Relaxed structures from a DFT study of interstitial Si near the interface of Si4O5N2 on Si(001)

They can include metastable forms and reference structures, such as a clean host or a free molecule. Learned potentials proposed many of the starting structures, and made any amorphous part.

A periodic cell (H6N22O54Si155), relaxed in HSE06:
237
Lattice="11.5491 0 0 0 11.5491 0 -0.5436 -0.5228 28.8671" pbc="T T T"
O 10.896 7.266 0.148
O 3.284 11.35 0.334
O 0.375 11.384 0.318
Si 10.284 11.432 0.517
Si 9.283 3.837 0.561
O 5.141 6.04 0.618
Si 4.918 11.244 0.649
Si 2.186 3.594 0.687
Si 4.55 7.54 0.685
Si 5.175 3.308 0.844
Si 9.456 7.448 0.985
Si 2.248 7.608 1.026
Si 1.828 11.383 1.127
Si 9.543 1.807 1.818
O 5.509 8.083 1.882
Si 9.533 9.588 1.947
Si 1.769 5.556 2.038
Si 5.46 1.472 2.137
Si 5.454 5.256 2.06
Si 1.822 1.859 2.241
Si 9.36 5.525 2.215
Si 5.495 9.676 2.312
Si 1.792 9.452 2.375
Si 7.559 1.76 3.252
Si 11.332 1.905 3.406
Si 7.376 5.638 3.412
Si 11.376 5.594 3.423
Si 7.596 9.685 3.373
Si 3.621 5.599 3.509
Si 11.311 9.492 3.503
Si 3.676 1.768 3.63
Si 3.648 9.605 3.748
Si 7.469 3.689 4.726
Si 7.474 7.651 4.683
Si 11.335 -0.054 4.758
Si 7.557 -0.024 4.793
Si 11.325 7.538 4.796
Si 3.668 3.731 4.913
Si 11.349 3.748 4.856
Si 3.661 7.551 4.865
Si 3.601 -0.051 5.04
Si 9.382 3.758 6.15
Si 9.377 7.587 6.111
Si 1.628 -0.053 6.234
Si 5.624 -0.06 6.179
Si 9.451 -0.044 6.158
Si 1.714 3.739 6.23
Si 5.614 3.733 6.2
Si 1.699 7.584 6.17
Si 5.61 7.609 6.151
Si 9.421 1.85 7.542
Si 5.614 5.694 7.527
Si 9.381 5.696 7.519
Si 1.67 9.536 7.5
Si 5.572 9.548 7.488
Si 9.416 9.545 7.46
Si 1.686 1.838 7.596
Si 5.588 1.824 7.558
Si 1.708 5.69 7.566
Si 3.617 9.571 8.816
Si 7.492 9.585 8.816
Si 3.647 1.82 8.891
Si 7.496 1.83 8.897
Si 11.324 1.849 8.934
Si 3.667 5.712 8.892
Si 7.494 5.722 8.922
Si 11.312 5.711 8.903
Si 11.318 9.561 8.859
Si 3.628 -0.105 10.241
Si 7.471 -0.096 10.249
Si 3.656 3.752 10.222
Si 7.48 3.757 10.217
Si 3.624 7.693 10.211
Si 7.476 7.719 10.198
Si 11.33 7.68 10.235
Si 11.327 -0.095 10.274
Si 11.33 3.773 10.258
Si 5.554 7.803 11.55
Si 9.386 7.77 11.542
Si 1.727 -0.102 11.629
Si 5.536 -0.089 11.614
Si 9.384 -0.085 11.611
Si 9.382 3.735 11.562
Si 1.735 3.753 11.581
Si 5.574 3.77 11.582
Si 1.711 7.675 11.605
Si 5.545 5.823 12.732
Si 9.368 5.768 12.685
Si 1.734 5.702 12.884
Si 1.712 1.832 12.971
Si 5.548 1.828 12.957
Si 9.357 1.823 12.967
Si 1.754 9.564 13.063
Si 5.564 9.632 13.111
Si 9.389 9.613 13.056
Si 11.223 5.655 14.026
Si 7.476 5.86 13.993
Si 3.726 5.827 14.167
Si -0.251 1.764 14.284
Si 3.643 1.895 14.336
Si 7.439 1.778 14.362
Si -0.206 9.585 14.386
Si 3.648 9.609 14.537
Si 7.507 9.693 14.521
Si 7.244 3.932 15.226
Si 11.083 3.773 15.42
Si -0.207 7.497 15.443
Si 3.626 3.937 15.519
Si 7.505 7.592 15.581
Si -0.213 -0.055 15.823
Si 3.639 0.086 15.845
Si 3.736 7.568 15.802
Si 7.565 0.045 16.076
Si 1.553 4.603 16.361
Si 8.998 3.892 16.666
Si 5.556 4.479 16.768
Si 1.647 6.994 16.761
Si 9.471 7.085 16.76
Si 5.753 6.827 16.925
Si 1.672 0.492 17.099
Si 5.502 0.035 17.33
N 9.307 5.421 17.379
Si 9.646 -0.02 17.516
Si 1.376 2.821 17.699
O 8.267 2.766 17.706
O 5.288 10.138 18.146
O 1.394 7.762 18.19
H 0.011 2.902 18.282
O 6.012 3.94 18.288
N 9.81 7.592 18.396
O 9.507 10.165 18.386
N 5.607 1.354 18.514
O 6.286 6.968 18.477
Si 6.884 2.599 18.59
O 10.188 1.041 18.668
O 2.481 3.192 18.865
Si 9.727 5.967 18.926
Si 1.849 -0.088 19.42
Si 9.421 8.898 19.392
O 11.138 5.381 19.467
O 3.417 8.639 19.532
Si 4.423 9.917 19.526
Si 1.814 8.311 19.647
N 3.559 -0.135 19.675
Si 7.155 7.036 19.849
Si 4.556 1.271 19.94
N 7.832 8.628 19.974
N 1.184 9.927 20.027
Si 10.869 1.242 20.148
O 7.455 2.294 20.071
N 8.498 5.894 20.096
N 1.054 1.355 20.179
Si 2.019 2.849 20.378
O 1.372 7.036 20.643
O 7.654 -0.356 20.746
O 10.398 8.963 20.736
O 5.457 9.673 20.738
Si 0.453 5.643 20.816
H 6.16 6.812 20.901
O 10.576 -0.096 20.994
N 3.524 2.329 20.967
O 10.203 2.462 20.975
O 1.334 4.232 21.026
Si 7.054 9.712 21.021
Si 7.159 1.13 21.19
Si -0.083 10.123 21.19
N 5.507 1.048 21.399
Si 9.011 5.627 21.712
N 10.749 5.848 22.021
O 8.624 4.137 22.207
H 3.328 0.101 22.339
Si 4.075 1.359 22.292
Si 9.277 2.669 22.302
O 8.067 1.6 22.435
O 8.079 6.668 22.537
O 7.317 9.239 22.561
O 0.602 10.292 22.666
Si 7.214 7.797 23.296
O 5.622 7.431 23.365
O 10.15 2.491 23.635
H 1.284 4.773 23.711
Si 10.943 6.151 23.711
O 4.039 1.937 23.802
O 10.774 7.735 24.064
Si 0.984 10.846 24.171
H 7.045 4.376 24.322
N 0.838 5.452 24.311
O 9.626 5.528 24.443
O 3.215 8.075 24.357
O 2.453 -0.07 24.47
O -0.017 0.496 24.556
Si 4.699 7.5 24.695
N 7.813 7.735 24.903
Si 3.561 0.969 25.045
Si 10.474 1.637 24.96
N 0.861 9.45 25.146
N 7.093 4.935 25.16
Si 8.364 6.073 25.302
O 4.598 6.011 25.365
Si 10.887 8.725 25.35
O 4.864 0.154 25.523
O 9.772 9.883 25.467
O 9.194 0.897 25.617
Si 2.185 8.474 25.567
N 5.365 8.598 25.839
O 11.042 2.699 26.021
Si 1.332 5.524 25.962
Si 7.047 8.812 26.032
N 7.261 10.534 26.052
O 3.026 1.909 26.239
Si 5.723 5.128 26.164
O 1.806 7.044 26.231
Si 8.889 10.995 26.265
O 2.458 4.438 26.377
Si 5.927 -0.124 26.72
O 10.877 7.87 26.712
O 2.95 9.347 26.679
N 5.082 3.664 26.803
N 8.853 6.136 26.926
Si 3.389 3.289 27.045
N -0.016 5.221 26.996
Si 4.446 9.076 27.197
O 6.45 1.278 27.338
Si -0.403 3.584 27.359
O 6.285 6.013 27.413
Si 10.441 6.475 27.415
O 7.452 8.357 27.54
Si 6.053 2.745 27.943
Si 7.618 6.775 27.933
N 5.102 10.493 27.936
O 9.208 11.014 27.855
O 4.368 7.871 28.248
O 0.703 2.844 28.253
O 9.858 3.574 28.299
O 7.408 3.429 28.489
H 1.189 7.314 28.535
N 3.174 3.038 28.761

A periodic cell (H6N22O54Si155, charge -1, net moment 1 μB), relaxed in HSE06:
237
Lattice="11.5491 0 0 0 11.5491 0 -0.5436 -0.5228 28.8671" pbc="T T T"
O 10.911 7.269 0.149
O 0.394 11.332 0.325
O 3.304 11.301 0.342
Si 10.302 11.395 0.52
Si 9.3 3.817 0.586
O 5.16 6.013 0.614
Si 4.944 11.229 0.637
Si 2.204 3.549 0.656
Si 4.578 7.519 0.679
Si 5.194 3.279 0.829
Si 9.473 7.424 0.992
Si 2.279 7.568 1.038
Si 1.848 11.334 1.136
Si 9.569 1.767 1.83
O 5.555 8.057 1.864
Si 1.8 5.505 2.035
Si 9.558 9.552 1.97
Si 5.486 1.445 2.133
Si 5.473 5.222 2.055
Si 1.848 1.815 2.236
Si 9.375 5.5 2.233
Si 5.535 9.648 2.306
Si 1.823 9.407 2.395
Si 7.585 1.702 3.269
Si 11.364 1.842 3.419
Si 11.406 5.539 3.427
Si 7.393 5.589 3.43
Si 7.622 9.633 3.399
Si 3.651 5.544 3.518
Si 11.342 9.434 3.525
Si 3.705 1.708 3.637
Si 3.692 9.551 3.757
Si 7.502 3.631 4.74
Si 7.503 7.592 4.714
Si 7.59 -0.082 4.825
Si 11.364 7.474 4.815
Si 11.371 11.431 4.788
Si 3.707 3.669 4.922
Si 11.387 3.689 4.861
Si 3.704 7.495 4.884
Si 3.649 11.436 5.064
Si 9.417 7.508 6.136
Si 1.753 3.668 6.24
Si 5.651 3.657 6.221
Si 9.425 3.688 6.159
Si 1.741 7.513 6.192
Si 5.647 7.537 6.193
Si 5.668 11.412 6.231
Si 9.486 11.427 6.196
Si 1.673 11.42 6.262
Si 9.429 5.61 7.544
Si 1.718 9.455 7.536
Si 9.46 9.453 7.501
Si 1.73 1.77 7.616
Si 5.637 1.756 7.6
Si 9.469 1.786 7.562
Si 1.754 5.61 7.586
Si 5.657 5.608 7.561
Si 5.629 9.463 7.557
Si 3.687 1.743 8.923
Si 7.559 1.762 8.934
Si 3.707 5.616 8.925
Si 11.362 5.615 8.932
Si 3.658 9.476 8.871
Si 7.56 9.46 8.9
Si 11.367 9.464 8.901
Si 11.37 1.772 8.959
Si 7.546 5.611 8.953
Si -0.165 -0.176 10.296
Si 3.67 -0.183 10.275
Si 7.564 -0.171 10.271
Si -0.167 3.683 10.304
Si 3.695 3.662 10.271
Si 7.538 3.673 10.292
Si -0.163 7.57 10.277
Si 3.672 7.581 10.261
Si 7.544 7.559 10.285
Si 5.618 -0.175 11.591
Si 1.778 3.644 11.646
Si 9.454 3.644 11.642
Si 5.609 3.675 11.64
Si 5.596 7.636 11.615
Si 9.474 7.587 11.636
Si 1.765 -0.188 11.672
Si 9.469 -0.164 11.664
Si 1.758 7.544 11.661
Si 9.504 5.612 12.882
Si 5.521 5.679 12.878
Si 5.607 1.708 12.968
Si 1.77 5.574 12.975
Si 1.756 1.727 13.053
Si 9.465 1.739 13.054
Si 1.807 9.457 13.073
Si 5.661 9.543 13.053
Si 9.447 9.491 13.058
Si 7.516 5.772 14.052
Si -0.175 5.432 14.295
Si 3.724 1.737 14.366
Si 7.496 1.707 14.366
Si 3.675 5.648 14.359
Si -0.167 9.404 14.381
Si 3.769 9.483 14.441
Si -0.17 1.686 14.452
Si 7.561 9.614 14.508
Si 7.338 3.838 15.273
Si -0.149 7.374 15.55
Si 7.479 7.545 15.601
Si 3.655 3.685 15.683
Si -0.188 -0.272 15.812
Si 3.721 -0.132 15.806
Si 3.706 7.543 15.81
Si -0.222 3.592 15.853
Si 7.614 -0.02 16.058
Si 9.076 3.836 16.728
Si 5.603 4.432 16.768
Si 9.44 7.08 16.757
H 1.682 1.588 16.875
Si 5.686 6.772 16.936
Si 1.665 7.395 16.997
Si 1.728 0.108 17.053
Si 1.832 4.044 17.099
Si 5.554 -0.039 17.313
N 9.237 5.419 17.381
Si 9.681 -0.054 17.488
O 8.31 2.733 17.764
Si 2.949 5.842 18.027
O 1.211 8.556 18.104
O 5.327 10.124 18.223
O 6.05 3.939 18.309
N 5.63 1.344 18.434
N 9.723 7.611 18.409
O 1.919 3.139 18.484
O 6.285 6.968 18.467
O 9.445 10.213 18.454
O 10.257 1.073 18.575
Si 6.899 2.588 18.582
Si 9.634 5.982 18.917
Si 1.808 -0.025 19.44
O 11.046 5.381 19.425
Si 9.363 8.92 19.418
N 3.537 -0.079 19.628
Si 1.719 8.525 19.644
O 3.347 8.719 19.593
Si 4.389 9.962 19.56
Si 4.525 1.331 19.804
Si 7.101 7.056 19.859
N 7.775 8.653 20.017
Si 10.821 1.281 20.101
N 0.991 1.412 20.141
O 7.404 2.3 20.088
Si 1.886 2.939 20.073
N 8.44 5.909 20.118
N 1.169 10.084 20.209
O 1.233 7.159 20.486
N 3.455 2.494 20.64
Si 0.412 5.714 20.715
O 7.54 -0.316 20.825
O 10.354 9.024 20.754
O 5.385 9.705 20.811
O 10.117 2.494 20.922
O 1.324 4.322 20.852
H 6.105 6.836 20.913
O 10.473 -0.019 20.988
Si 6.987 9.733 21.065
Si 7.042 1.18 21.221
Si -0.177 10.218 21.246
N 5.37 1.163 21.343
Si 9.005 5.646 21.71
N 10.753 5.879 21.992
H 2.959 0.437 22.132
Si 3.887 1.569 22.097
O 8.634 4.164 22.244
Si 9.229 2.669 22.282
O 7.963 1.665 22.457
O 8.092 6.687 22.556
O 7.283 9.256 22.602
O 0.416 10.381 22.759
Si 7.213 7.803 23.307
O 5.629 7.409 23.375
O 10.139 2.413 23.587
O 3.953 2.014 23.669
H 1.328 4.811 23.687
Si 10.961 6.165 23.684
O 10.805 7.748 24.059
Si 0.974 10.891 24.211
H 7.066 4.39 24.313
N 0.849 5.455 24.3
O 2.486 -0.072 24.393
O 9.654 5.547 24.44
O 3.222 8.069 24.356
O 0.048 0.56 24.715
Si 4.704 7.492 24.697
Si 3.573 1.016 24.93
N 7.822 7.738 24.913
Si 10.454 1.657 24.972
N 7.116 4.94 25.157
N 0.877 9.47 25.159
Si 8.386 6.082 25.297
Si 10.904 8.737 25.343
O 4.893 0.227 25.439
O 4.609 6.006 25.377
O 9.783 9.893 25.457
O 9.183 0.898 25.627
Si 2.193 8.48 25.562
N 5.371 8.595 25.836
O 10.945 2.78 26.01
Si 1.342 5.529 25.954
Si 7.052 8.81 26.037
N 7.263 10.53 26.043
O 3.043 1.936 26.15
Si 5.745 5.126 26.162
O 1.811 7.051 26.225
Si 8.891 10.991 26.266
O 2.475 4.45 26.378
Si 5.916 -0.11 26.666
O 10.883 7.885 26.709
O 2.959 9.344 26.678
N 5.104 3.66 26.795
N 8.872 6.139 26.925
Si 3.407 3.28 27.013
N 0.004 5.236 27.003
Si 4.454 9.073 27.192
O 6.458 1.274 27.309
Si -0.402 3.607 27.368
O 6.305 6.003 27.419
Si 10.458 6.489 27.414
O 7.455 8.353 27.548
Si 6.076 2.734 27.931
Si 7.636 6.771 27.935
N 5.096 10.51 27.899
O 9.221 10.986 27.857
O 0.726 2.825 28.206
O 4.382 7.871 28.249
O 9.906 3.608 28.371
O 7.446 3.392 28.478
H 1.218 7.279 28.548
N 3.195 2.99 28.73

A periodic cell (H6N22O54Si155, charge -2), relaxed in HSE06:
237
Lattice="11.5491 0 0 0 11.5491 0 -0.5436 -0.5228 28.8671" pbc="T T T"
O 10.914 7.268 0.145
O 0.404 11.332 0.312
O 3.309 11.304 0.333
Si 10.312 11.396 0.521
Si 9.303 3.815 0.587
O 5.165 6.015 0.61
Si 4.948 11.231 0.639
Si 2.209 3.553 0.659
Si 4.582 7.52 0.677
Si 5.198 3.281 0.831
Si 9.477 7.427 0.995
Si 2.285 7.571 1.038
Si 1.854 11.337 1.133
Si 9.574 1.767 1.828
O 5.565 8.063 1.852
Si 1.805 5.508 2.035
Si 9.564 9.556 1.971
Si 5.493 1.446 2.131
Si 5.479 5.224 2.054
Si 1.852 1.818 2.232
Si 9.378 5.5 2.232
Si 5.541 9.651 2.305
Si 1.83 9.41 2.393
Si 7.592 1.705 3.266
Si 11.37 1.844 3.417
Si 11.411 5.544 3.424
Si 7.396 5.592 3.43
Si 7.629 9.636 3.399
Si 3.657 5.547 3.515
Si 11.35 9.437 3.524
Si 3.71 1.713 3.633
Si 3.699 9.554 3.756
Si 7.503 3.634 4.74
Si 7.509 7.595 4.718
Si 7.597 -0.079 4.827
Si 11.367 7.476 4.816
Si 11.378 11.433 4.788
Si 3.711 3.673 4.92
Si 11.392 3.693 4.858
Si 3.708 7.497 4.886
Si 3.656 11.441 5.063
Si 9.423 7.511 6.14
Si 1.757 3.673 6.24
Si 5.654 3.663 6.223
Si 9.429 3.693 6.155
Si 1.746 7.515 6.194
Si 5.651 7.541 6.196
Si 5.673 11.416 6.233
Si 9.496 11.429 6.196
Si 1.679 11.422 6.263
Si 9.434 5.613 7.544
Si 1.723 9.457 7.538
Si 9.464 9.458 7.501
Si 1.736 1.775 7.616
Si 5.64 1.762 7.599
Si 9.475 1.792 7.554
Si 1.757 5.613 7.588
Si 5.657 5.612 7.564
Si 5.631 9.47 7.557
Si 3.691 1.748 8.925
Si 7.567 1.77 8.925
Si 3.708 5.622 8.931
Si 11.366 5.617 8.935
Si 3.661 9.48 8.877
Si 7.564 9.468 8.899
Si 11.37 9.468 8.903
Si 11.371 1.78 8.956
Si 7.549 5.616 8.954
Si -0.165 -0.169 10.293
Si 3.672 -0.177 10.28
Si 7.569 -0.16 10.266
Si -0.163 3.688 10.312
Si 3.696 3.667 10.277
Si 7.54 3.673 10.291
Si -0.163 7.573 10.28
Si 3.672 7.584 10.27
Si 7.545 7.567 10.284
Si 5.628 -0.162 11.585
Si 9.452 3.648 11.645
Si 5.614 3.683 11.64
Si 5.603 7.64 11.613
Si 9.473 7.589 11.635
Si 1.763 -0.182 11.673
Si 9.473 -0.16 11.662
Si 1.782 3.651 11.655
Si 1.758 7.546 11.664
Si 9.495 5.617 12.889
Si 5.514 5.685 12.878
Si 5.602 1.716 12.969
Si 1.775 5.58 12.988
Si 5.673 9.555 13.037
Si 1.758 1.73 13.06
Si 9.462 1.742 13.055
Si 1.805 9.464 13.07
Si 9.447 9.494 13.054
Si 7.506 5.776 14.063
Si -0.181 5.436 14.298
Si 7.493 1.715 14.368
Si 3.724 1.752 14.376
Si 3.679 5.662 14.382
Si -0.17 9.4 14.382
Si 3.778 9.493 14.42
Si -0.172 1.69 14.457
Si 7.561 9.611 14.508
Si 7.314 3.839 15.284
Si -0.144 7.373 15.555
Si 7.466 7.55 15.617
Si 3.626 3.702 15.702
Si -0.194 -0.276 15.81
Si 3.718 -0.129 15.799
Si 3.705 7.573 15.809
Si -0.23 3.6 15.857
Si 7.609 -0.021 16.055
Si 9.064 3.836 16.724
Si 5.571 4.442 16.776
Si 9.438 7.08 16.75
H 1.666 1.574 16.887
Si 5.656 6.77 16.94
Si 1.723 0.097 17.05
Si 1.688 7.402 16.977
Si 1.808 4.051 17.129
Si 5.55 -0.041 17.307
N 9.229 5.418 17.38
Si 9.675 -0.057 17.484
O 8.307 2.735 17.774
Si 2.956 5.831 18.013
O 1.198 8.529 18.113
O 5.328 10.125 18.226
O 6.039 3.941 18.315
N 5.624 1.342 18.436
N 9.721 7.608 18.409
O 1.889 3.102 18.488
O 6.273 6.965 18.472
O 9.445 10.211 18.459
O 10.252 1.067 18.579
Si 6.89 2.591 18.579
Si 9.63 5.98 18.912
Si 1.803 -0.04 19.438
O 11.038 5.374 19.427
Si 9.362 8.915 19.415
N 3.532 -0.086 19.633
Si 1.719 8.506 19.643
O 3.346 8.713 19.597
Si 4.386 9.956 19.558
Si 4.518 1.325 19.801
Si 7.096 7.053 19.854
N 7.773 8.65 20.016
Si 10.816 1.267 20.103
O 7.394 2.301 20.089
Si 1.874 2.922 20.076
N 8.437 5.907 20.117
N 0.986 1.391 20.157
N 1.168 10.068 20.212
O 1.233 7.147 20.503
N 3.447 2.486 20.642
Si 0.412 5.703 20.712
O 7.536 -0.318 20.825
O 10.349 9.014 20.757
O 5.382 9.7 20.813
O 10.114 2.482 20.925
O 1.312 4.304 20.861
H 6.11 6.836 20.918
O 10.465 -0.033 20.992
Si 6.984 9.73 21.06
Si 7.035 1.178 21.217
Si -0.179 10.207 21.243
N 5.365 1.156 21.344
Si 9.004 5.64 21.705
N 10.751 5.87 21.992
H 2.956 0.427 22.137
Si 3.882 1.56 22.095
O 8.631 4.159 22.243
Si 9.224 2.663 22.28
O 7.957 1.661 22.457
O 8.094 6.679 22.561
O 7.283 9.253 22.599
O 0.414 10.376 22.76
Si 7.215 7.8 23.303
O 5.629 7.405 23.374
O 10.132 2.411 23.59
O 3.949 2.011 23.666
H 1.338 4.822 23.677
Si 10.96 6.16 23.68
O 10.804 7.743 24.056
Si 0.973 10.887 24.208
H 7.068 4.388 24.311
N 0.849 5.451 24.297
O 2.484 -0.074 24.396
O 9.656 5.543 24.444
O 3.224 8.067 24.354
O 0.047 0.557 24.711
Si 4.706 7.492 24.696
Si 3.573 1.015 24.928
N 7.822 7.737 24.91
Si 10.454 1.655 24.971
N 7.117 4.94 25.155
N 0.878 9.467 25.157
Si 8.387 6.082 25.296
Si 10.904 8.734 25.339
O 4.894 0.224 25.434
O 4.612 6.007 25.377
O 9.783 9.89 25.453
O 9.184 0.894 25.627
Si 2.194 8.478 25.56
N 5.372 8.597 25.833
O 10.947 2.775 26.01
Si 1.343 5.526 25.95
Si 7.052 8.809 26.034
N 7.265 10.529 26.04
O 3.047 1.935 26.149
Si 5.748 5.126 26.163
O 1.812 7.048 26.22
Si 8.893 10.987 26.267
O 2.477 4.448 26.372
Si 5.917 -0.111 26.663
O 10.885 7.884 26.706
O 2.96 9.344 26.674
N 5.106 3.66 26.793
N 8.873 6.14 26.923
Si 3.41 3.28 27.013
N 0.005 5.235 26.997
Si 4.455 9.074 27.191
O 6.459 1.275 27.301
Si -0.399 3.606 27.368
O 6.309 6.005 27.416
Si 10.459 6.487 27.412
O 7.456 8.354 27.544
Si 6.078 2.733 27.932
Si 7.639 6.773 27.937
N 5.098 10.51 27.895
O 9.226 10.981 27.856
O 0.734 2.831 28.203
O 4.383 7.866 28.24
O 9.908 3.607 28.366
O 7.452 3.389 28.47
H 1.222 7.282 28.548
N 3.199 2.992 28.727
